Ni(CH3C(CH2)CH3)(tmeda)Cl adsorbed on Al/Ni-terminated NiAl(110), tmeda: tetramethylethylenediamine by rev-vdW-DF2 (remark: this method missed its lab check) → formation energy (against Ni(s), CH4(g), NH3(g), HCl(g) and H2(g)) 7.46 eV
the reaction NH3* → NH2* + H* on Ru(0001) precovered with 2.0 CH2CHCHCH2 per nm², 1.02 nm² cell by harmonic transition-state theory on RPBE//rev-vdW-DF2 → log10 of the forward rate constant in s⁻¹ (200 °C) 2.5, log10 of the forward rate constant in s⁻¹ (300 °C) 4.3, log10 of the forward rate constant in s⁻¹ (400 °C) 5.6, log10 of the backward rate constant in s⁻¹ (300 °C, per site at unit coverages) 2.0
gas-phase dissociation Si(nPr)Cl → SiCl + nPr by PBE0-D3(BJ)//ωB97X-D3(BJ) (remark: not checked against measurements) → bond dissociation energy at 0 K 2.86 eV
gas-phase ion-pair formation e⁻ + Al(nPr)Cl → AlCl⁻ + nPr⁺ (rearranged) + e⁻ by B2GP-PLYP-D3(BJ)//ωB97X-D3(BJ) (remark: not checked against measurements) → thermochemical threshold energy at 0 K 8.37 eV
Pca2₁ HfO2, (111) film, ε_biax = +3%, homogeneous ferroelectric switching, oxygen-crossing path, Pbcm intermediate structure by DFT (LDA) (remark: not checked against measurements) → switching barrier 193.9 meV per formula unit, spontaneous polarization (half the charge switched along c) 72.8 μC/cm²
the fourth transition state in the aqueous cleavage of the Ti-O bond of Ti(OH)3-OSi(OH)3 (a cluster model of a silicate of Ti) by HF2⁻, 3 further explicit waters, etchant at 1 mol/L, a path on which the metal first binds the new group; at this point: Ti-O breaks by B3LYP-D4/C-PCM → Ti-O distance (bond to the leaving group) 3.242 Å, magnitude of the imaginary frequency 41 cm-1
gas-phase dissociative electron attachment e⁻ + EtCHO → CH2CH2CHO + H⁻, parent molecule: propanal by PBE0-D3(BJ)//ωB97X-D3(BJ) (remark: not checked against measurements) → thermochemical threshold energy at 0 K 3.57 eV
ZnGaInO4 (P2/m, No. 10), N_O–Si_Ga, Ga and Zn ordered in rows, charge +2, C1 symmetry, local vibrational mode: the 2nd highest of 3 by DFT (r2SCAN) → share of the mode's kinetic energy (on the defect's Si) 0.40, share of the mode's kinetic energy (on an O 1.65 Å from the defect's Si) 0.27, share of the mode's kinetic energy (on an O 1.66 Å from the defect's Si) 0.23, share of the mode's kinetic energy (on the defect's N) 0.07
gas-phase ion-pair formation e⁻ + AlCl2(OiPr) → AlCl2⁻ + OiPr⁺ (rearranged) + e⁻ by PBE0-D3(BJ)//ωB97X-D3(BJ) (remark: not checked against measurements) → thermochemical threshold energy at 0 K 8.06 eV
the reaction Al(CH3CH(CH2)CH3)(acac)* → Al(CH3CH(CH2)CH3)* + acac* on Al/Sc-terminated Al3Sc(111), acac: acetylacetonate by RPBE//rev-vdW-DF2 (remark: DFT didn't follow the whole path) → activation barrier from the adsorbed reactant 0.50 eV
TiSi2 (Fddd, No. 70), free-standing (001) nanofilm (thickness 1.07 nm), cell axes a, b, c in order of increasing length, atomic layers: 5, adsorbate: ordered atomic F on the top side, areal density: 5.1 atoms/nm² by PBEsol on rescaled r2SCAN geometries (remark: not checked against measurements) → adsorption energy per F atom (against ½ F2, negative if bound, without zero-point energy) -4.44 eV
hydroxylated rutile SnO2(110), with 4.7 terminal OH and 4.7 bridging OH per nm², after replacing 0.8 OH per nm² by F, reaction OH(surface) + 1/2 F2(g) → F(surface) + 1/2 O2(g) + 1/2 H2(g), lateral cell area of 1.29 nm² by RPBE//r2SCAN+rVV10 (remark: not checked against measurements; sensitive to the slab's thickness) → mean reaction energy (from zero up to this coverage) -0.65 eV
W5Si3 with an amorphous structure, formed by rapid cooling of the melt by DFT (PBEsol) (remark: a learned potential made the glass) → density 14.1 g/cm³, volume change from the I4/mcm crystal with as many atoms (uncertain by 0.5 points or more) 4.7 %
Ca-doped tetragonal (P42/nmc) Hf0.5Zr0.5O2 with Ca on 9.38% of cation sites and compensating vacancies on 4.69% of O sites, σ = 0, single SQS configuration, Zr15Hf14Ca3O61 by DFT (LDA) (remark: the same calculation in r2SCAN+rVV10 missed its lab check; the tetragonal cell is distorted, and is tetragonal only on average; nearer to cubic than to tetragonal) → mean static permittivity (at fixed strain) 26.0, lowest principal static permittivity (at fixed strain) 23.3, middle principal static permittivity (at fixed strain) 25.6, highest principal static permittivity (at fixed strain) 29.2
Pca2₁ HfO2 with 3.12% Ti on the cation sites, fully relaxed at zero stress, one Hf31TiO64 special quasirandom structure, uniform switching path that exchanges the polar and spacer layers by DFT (PBEsol) (remark: the same calculation in r2SCAN+rVV10 missed its lab check; real films switch at far lower fields) → intrinsic coercive field from the path's steepest slope (forward) 15.3 MV/cm, intrinsic coercive field from the path's steepest slope (backward) 15.2 MV/cm
zinc-blende BP (F-43m), As on B's site, charge +2, no free-carrier scattering, 1e20 defects/cm³ by r2SCAN + T-matrix and Boltzmann transport (remark: this method missed its lab check on dopants that give free carriers) → mean phonon-defect scattering rate from the force-constant change alone (1.5 THz) 0.011 ns⁻¹, mean phonon-defect scattering rate from the force-constant change alone (2 THz) 0.035 ns⁻¹, mean phonon-defect scattering rate from the force-constant change alone (3 THz) 0.20 ns⁻¹, mean phonon-defect scattering rate from the force-constant change alone (4 THz) 0.79 ns⁻¹, mean phonon-defect scattering rate from the force-constant change alone (6 THz) 8.9 ns⁻¹, mean phonon-defect scattering rate from the force-constant change alone (8 THz) 58 ns⁻¹
P42/nmc ZrO2 containing 3.12 cation% La, 3.12 cation% Gd and compensating vacancies on 1.56% of O sites, σ = 0, single SQS configuration, Zr30LaGdO63 by r2SCAN+rVV10 → density 6.160 g/cm³, effective polar phonon frequency 210 cm-1
Y in place of Hf paired with a vacancy of O at the head-to-tail 90° domain wall on (011) in polar orthorhombic (Pca21) HfO2, a twin that exchanges b and c, by the operation (a,c,b), charge +1, defect at (0, 0, 0) and (0.25, -0.25, -0.25) of the non-polar parent's cell, 3-fold O site, one defect per 74 Å² of wall, wall moving with oxygen staying in its cation tetrahedron by r2SCAN+rVV10 (remark: not checked against measurements) → barrier for the same area of wall without the defect 0.069 eV
amorphous In-Ga oxide (In:Ga = 1:5), O atom (bonded to 1 In and 2 Ga; 3.41 Å from the defect) at interstitial H (charge -1; as a hydroxyl; nearest metals Ga at 2.6 Å, Ga at 2.6 Å, In at 2.8 Å, Ga at 3.1 Å and Ga at 3.1 Å) by LAK on r2SCAN geometries (remark: such values missed their lab check; a learned potential made the glass; metals trap two of the electrons, and in HSE06 such forms are almost never as stable as charge +1) → quadrupole coupling C_Q of ¹⁷O 4.59 MHz
InP, Re_In center, electrically neutral, 1x10^20 defects/cc by PBEsol (partly with r2SCAN force constants) + T-matrix and Boltzmann transport (remark: the same calculation in r2SCAN missed its lab check; from a small supercell, whose images affect the defect strongly) → mean phonon-defect scattering rate from the mass change alone (0.5 THz) 0.026 ns⁻¹, mean phonon-defect scattering rate from the mass change alone (1 THz) 0.88 ns⁻¹, mean phonon-defect scattering rate from the mass change alone (1.5 THz) 23 ns⁻¹, mean phonon-defect scattering rate from the mass change alone (2 THz) 14 ns⁻¹, mean phonon-defect scattering rate from the mass change alone (3 THz) 1.8 ns⁻¹
an O vacancy in a stack of monoclinic HfO2(010) between TiN(001) electrodes, 4.3 Å from the electrode's outer plane at interface 1, in the monoclinic HfO2, at a site bonded to 3 Hf, 9.4×10¹³ per cm² by hybrid DFT (HSE06) (remark: one site in one model) → number of Bader electrons that the electrode gains from the defect -0.03, shortest distance across the vacancy, Hf-Hf 3.46 Å
calcium and zirconium co-doped zinc blende Al0.75Sc0.25N, 4.17 at.% Ca and 4.17 at.% Zr on the cation sublattice, σ = 0, single SQS configuration, Al32Sc12Zr2Ca2N48 by HSE06 on r2SCAN+rVV10 geometries (remark: this method missed its lab check) → theoretical band gap (counting any defect levels) 3.57 eV
the reaction CCN* → CN* + C* on Al-terminated Al3Ti(110) by optB88-vdW//rev-vdW-DF2 (remark: the same calculation in rev-vdW-DF2 missed its lab check; a much lower path may exist) → activation barrier from the adsorbed reactant 1.93 eV
otherwise H-covered Si(001)-2×1, strained by −3.0% in its plane, reaction Cl* + H* → HCl(g) (recombinative desorption) at neighbouring atoms of two dimers in one row (Si-Cl and Si-H), 2.22 nm² cell by r2SCAN+rVV10 (remark: the saddle may be that of another motion) → Cl-H distance at the transition state (a bond that the reaction forms) 1.29 Å, Si-H distance at the transition state (a bond that the reaction breaks) 4.04 Å, Si-Cl distance at the transition state (a bond that the reaction breaks) 2.71 Å, lower bound on the transition state's imaginary frequency 161 cm-1
a-Si3N4 with 4.3 NH2/nm² and 4.3 NH/nm², reaction N-H* + MoO2Cl2 → N-MoO2Cl* + HCl at a full inhibitor layer of CF3C2H4SH (bound by CF3C2H4SH + NH2* → C3H4SF3* + NH3; 3.4 per nm²), less one molecule per cell,, lateral cell area: 1.16 nm² by r2SCAN+rVV10 (remark: not checked against measurements; its edge-sharing tetrahedra may be unusually reactive; one patch of a glass that a learned potential made; the reference layer relaxed to a lower form; the slab has a lower form) → reaction energy (from the separated reactants to the adsorbed products) 0.00 eV, reaction energy (from the separated reactants to the separated products) 0.49 eV
C (Fd-3m, No. 227), C PKA, 184-atom simulation box at 0 K, one trajectory at recoil energy 27.1 eV, 4 bonded C neighbours, knock-on along [-0.04 -0.73 1] at 35° to the direction towards one of them, C atom 2.5 Å forward along the recoil axis and 0.4 Å off it by HSE06 on r2SCAN geometries (remark: not checked against measurements) → potential energy over the perfect crystal's (at the trajectory's highest frame) 23.98 eV
reaction (Cp)* → cyclo[CCHCHCHCH]* + H* on Si-terminated ZrSi2(021) (axes c < a < b) by rev-vdW-DF2 (remark: this method missed its lab check) → activation barrier from the adsorbed reactant 1.07 eV
MoCl adsorbed on Mo(110) already carrying 10.7 O adatoms per square nanometre, simulation cell of 1.12 nm² in the surface plane by rev-vdW-DF2 (remark: the layer rearranges into a higher form than its reference, and a lower one may exist; the layer has a lower arrangement that the search missed) → shortest bond from adsorbate Mo to surface Mo 2.45 Å, shortest bond from adsorbate Cl to surface Mo 2.62 Å, Mo-Cl bond length within the adsorbate 2.34 Å
hydrogenated amorphous silicon carbonitride (SiCN:H) with 39% H (modelled as Si36N22C28H54), reaction Si-C + H2S → Si-SH + H-C of one molecule with one Si-C bond, at one 1.92 Å bond picked for a low transition state, with the attacked Si bonded to 2 N and 2 C, and the leaving C to 1 H and 3 Si at angles of 93°, 102° and 146° to the bond by rev-vdW-DF2 on r2SCAN+rVV10 geometries (remark: not checked against measurements; the glass is a bond-switching model) → energy of the molecule beside the bond before it reacts (relative to the free gas and the empty glass) -0.47 eV
bare (111)-oriented copper surface, C atom (bonded to H and 2 C, and to Cu of the surface; one of 2 alike) of intact adsorbed benzaldehyde, 1.14 nm⁻² coverage by RPBE ΔSCF on r2SCAN+rVV10 geometries (remark: its lab check passed, but had no case like this) → core-level C 1s binding energy (from the Fermi level, calibrated to one measured line) 284.43 eV
a-Al2O3 with a surface OH coverage of 7.2 per nm², reaction O-H* + Hf(MeCp)2Me(OMe) → O-Hf(MeCp)2Me* + MeOH (Hf(MeCp)2Me(OMe) = methoxo(methyl)bis(methylcyclopentadienyl)hafnium), lateral cell area: 2.22 nm² by ωB97M-V//r2SCAN+rVV10 (remark: r2SCAN+rVV10 missed its lab check on barriers; a lower path may exist; one patch of a glass that a learned potential made; the slab has a lower form) → transition-state energy (relative to the separated reactants) -0.78 eV
N2H4* on W(110) by detailed balance with unit sticking on r2SCAN+rVV10//rev-vdW-DF2 (remark: the same calculation in rev-vdW-DF2 missed its lab check on binding energies) → log10 of the desorption rate constant in s⁻¹ (200 °C) -3.7, log10 of the desorption rate constant in s⁻¹ (300 °C) 0.0, log10 of the desorption rate constant in s⁻¹ (400 °C) 2.5